DFT results

optB88-vdW//rev-vdW-DF2 predicts that HCO adsorbed on the (0001) surface of ruthenium precovered with 1.3 hfac per nm² (1.59 nm² cell, hfac: hexafluoroacetylacetonate) (remark: the same calculation in rev-vdW-DF2 missed its lab check on clean surfaces; an adsorbed state may be short-lived; the clean surface's cell may differ in width) has a change in adsorption energy from the clean surface (positive if weaker) of -0.07 eV.